We ran PBEsol Born charges on the cell's unreacted Si-H bonds (11, held in place) around the step Si-H* + HfCl4 → Si-HfCl3* + HCl on H-terminated Si(110) (one H per surface Si atom) (computational cell 1.3 nm² in area) (remark: not checked against measurements; rough, from few k-points) and found that its total IR intensity of their stretching modes before the reaction step (electric field normal to the surface) is 87 km/mol.